{"formula": "WReS2Se2", "sg": "Cm", "case": "sheet, 1 layer", "xc": "r2SCAN+D3(BJ)", "E_form [eV per atom]": -0.45}
{"formula": "cubic Ga2Mg6N(111) surface", "sg": "#225", "case": "9.9 Å film", "xc": "r2SCAN+D3(BJ)+SOC", "mean density of states in a window of roughly ±0.2 eV centred on E_F [states/eV per atom]": 0.457}
{"formula": "rhombohedral Zn2HgCd2Se5", "sg": "#160", "case": "Sb-on-Se substitution (Sb(Se)) (next to 3 Cd and 1 Zn), 1 in 20", "xc": "r²SCAN", "lattice parameter along the a axis [Å]": 4.195, "length of lattice vector c [Å]": 52.55, "doped-site bond distance d_avg, averaged over the 4 nearest neighbours [Å]": 2.694, "change in average atomic volume [%]": 0.932}
{"formula": "monoclinic Ta2SrO6(010) surface", "sg": "#12", "case": "3.9 Å film", "xc": "HSEsol", "calculated direct gap E_g,dir [eV]": 4.896, "experiment": "bulk Ta2SrO6 (orthorhombic, Pnma): band gap = 4.4 eV"}
{"formula": "rhombohedral NiTeS2(11-20) surface", "sg": "#166", "case": "3.4 Å film", "xc": "MACE-MPA-0 (machine-learned potential)", "specific surface energy [J m-2]": 0.24}
{"formula": "trigonal Cd7MgSSe7", "sg": "#156", "xc": "r2SCANh", "calculated largest eigenvalue gap in the neighborhood of the Fermi level [eV]": 1.787, "calculated E_gap (HOMO-LUMO) [eV]": 1.787}
{"formula": "hexagonal InTi4MgC2", "sg": "#187", "case": "neutral antisite Ti on the In sublattice (Ti(In)), 32-atom cell", "xc": "TM", "mean density of states in a window of roughly ±0.4 eV centred on E_F [states/eV per atom]": 0.710}
{"formula": "trigonal Fe3LaBa2O9", "sg": "#164", "case": "neutral vacant O site (Va(O)) (site 2 of 2), 45-atom cell", "xc": "HSE06", "mean density of states in a window of roughly ±0.4 eV centred on E_F [states/eV per atom]": 0.056, "spin polarization P close to the Fermi level [%]": 99.99, "total spin moment m_s of the cell [μ_B]": 41, "largest single-site spin moment (m_max) [μ_B]": 4.054}
{"formula": "TiCoGe", "sg": "Pnma", "xc": "PBEsol", "mean density of states in a window of roughly ±0.4 eV centred on E_F [states/eV per atom]": 0.767}
{"formula": "monoclinic B7N4P3", "sg": "#8", "case": "two-dimensional crystal, 2 layers", "xc": "HSE06+D3", "calculated direct gap E_g,dir [eV]": 1.865}
{"formula": "CoPdNi4", "sg": "P3m1", "case": "(11-20) surface, 6.3 Å film", "xc": "r²SCAN", "E_vac − E_F [eV]": 4.49}
{"formula": "tetragonal InVTi", "sg": "#107", "xc": "r²SCAN", "mass density [g cm⁻³]": 6.732, "mean distance to the closest neighbouring atom [Å]": 2.753, "average nearest-neighbor distance around V (CN = 4) [Å]": 2.686, "average nearest-neighbor distance around Ti (CN = 4) [Å]": 2.686}
{"formula": "trigonal CoCs2SeSF", "sg": "#156", "xc": "RPA@r2SCAN", "Cs2CoS2F–Cs2CoSe2F mixing energy (P-3m1 endmembers as reference) [meV/atom]": -0.717}
{"formula": "tetragonal PdFe4Hf5(101) surface", "sg": "#123", "case": "12.1 Å film", "xc": "PBEsol", "mean density of states in a window of roughly ±0.2 eV centred on E_F [states/eV per atom]": 0.796}
{"formula": "tetragonal AlCuSe2", "sg": "#84", "case": "neutral vacant Al site (Va(Al)), 32-atom cell, from the pure elements", "xc": "PBEsol", "remark": "doubtful: the cell, or its vacuum, may be too small for this result", "formation energy [eV]": 2.35}
{"formula": "orthorhombic PdNi4", "sg": "#71", "xc": "PBEsol", "mean density of states in a window of roughly ±0.4 eV centred on E_F [states/eV per atom]": 1.499, "spin polarization P close to the Fermi level [%]": -64.91, "largest single-site spin moment (m_max) [μ_B]": 0.712}